Task: estimate the transition-state theory on optB88-vdW//r2SCAN+rVV10 (no better than guessing on published processes) result for the initial uptake of tricarbonyl(2,3-dimethylbutadiene)ruthenium with no inhibitor on uncovered Ru(0001) compared with a SiOCH surrogate, methylated amorphous SiO2 carrying 2.8 Si-bound CH3 and 1.4 OH per nm² (precursor at 10 Pa) (remark: r2SCAN+rVV10 missed its lab check on sticking probabilities; first steps on ideal surfaces, not a film's selectivity; one patch of a glass that a learned potential made; the limits are for a further step that takes 1 s or no time; the slab may have a lower form; this approach missed its lab check on selectivity; uptake on Ru(0001) may be too high; uptake on SiOCH may be too low).
Answer: lower bound on the uptake rate on Ru(0001) relative to that on SiOCH at 250 °C, as log10 9.7, lower bound on the uptake rate on Ru(0001) relative to that on SiOCH at 350 °C, as log10 9.2, upper limit of log10 of the uptake rate on Ru(0001) over that on SiOCH at 250 °C 11.5 and upper limit of log10 of the uptake rate on Ru(0001) over that on SiOCH at 350 °C 11.7